| Crystal | Space group | Theory | Result |
|---|---|---|---|
| LiSrMgSn2 | I-4m2 | r2SCAN | Sn–Sn nearest-neighbor distance 2.82 Å; first-neighbor distance r(Li–Sn) 2.88 Å; first-neighbor distance r(Mg–Sn) 2.88 Å; first-neighbor distance r(Sr–Sn) 3.59 Å |
| MnNiRuZn | P4mm | r2SCAN | first-neighbor distance r(Ni–Zn) 2.48 Å; first-neighbor distance r(Mn–Ni) 2.52 Å; first-neighbor distance r(Mn–Ru) 2.53 Å |
| Sr6La4Zn3Ru2O20 | P1 | r2SCAN | first-neighbor distance r(Ru–O) 1.91 Å; first-neighbor distance r(Zn–O) 1.96 Å; first-neighbor distance r(La–O) 2.27 Å; first-neighbor distance r(Sr–O) 2.40 Å |
| RbIn2PuBr6 | P1 | r2SCAN+rVV10 | first-neighbor distance r(Pu–Br) 2.86 Å; first-neighbor distance r(In–Br) 3.13 Å; first-neighbor distance r(Rb–Br) 3.29 Å |
| Cs2Hg2PdCl8 | C2/m | r2SCAN+rVV10 | first-neighbor distance r(Pd–Cl) 2.31 Å; first-neighbor distance r(Hg–Cl) 2.34 Å; first-neighbor distance r(Cs–Cl) 3.44 Å |
| TlCuPSe3 | P2_1/c | r2SCAN | first-neighbor distance r(P–Se) 2.18 Å; first-neighbor distance r(Cu–Se) 2.32 Å; first-neighbor distance r(Tl–Cu) 3.27 Å |
| KAgHfSeS2 | P21/m | r2SCAN | first-neighbor distance r(Ag–S) 2.49 Å; first-neighbor distance r(Hf–S) 2.59 Å; first-neighbor distance r(Hf–Se) 2.64 Å; first-neighbor distance r(K–S) 3.20 Å |
| Hf6Fe5Ga | Immm | r2SCAN | first-neighbor distance r(Hf–Fe) 2.71 Å; first-neighbor distance r(Hf–Ga) 2.79 Å |
| VSe2 (vanadium diselenide) | C2/m | r2SCAN+rVV10 | first-neighbor distance r(V–Se) 2.47 Å |
| CrMnFe | P-3m1 | r2SCAN | Fe–Fe nearest-neighbor distance 2.47 Å; first-neighbor distance r(Cr–Mn) 2.51 Å |
| Cs2AmBr6 | P-3m1 | r2SCAN+rVV10 | first-neighbor distance r(Am–Br) 2.76 Å; first-neighbor distance r(Cs–Br) 3.82 Å |
| Rb2Ag2SnCl6 | C2/m | r2SCAN+rVV10 | first-neighbor distance r(Ag–Cl) 2.44 Å; first-neighbor distance r(Sn–Cl) 2.80 Å; first-neighbor distance r(Rb–Cl) 3.26 Å |
| InTiVCl6 | C2/c | r2SCAN+U+rVV10 | first-neighbor distance r(Ti–Cl) 2.43 Å; first-neighbor distance r(V–Cl) 2.48 Å; first-neighbor distance r(In–Cl) 3.09 Å |
| BaAu3Sn | P4/nmm | r2SCAN | first-neighbor distance r(Au–Sn) 2.68 Å; first-neighbor distance r(Ba–Au) 3.57 Å |
| ZrSnS3 | P2_1/m | r2SCAN+rVV10 | first-neighbor distance r(Zr–S) 2.52 Å; first-neighbor distance r(Sn–S) 2.60 Å |
| Rb2LiUBr6 | Fm-3m | r2SCAN+U | first-neighbor distance r(Li–Br) 2.71 Å; first-neighbor distance r(U–Br) 2.89 Å; first-neighbor distance r(Rb–Br) 3.96 Å |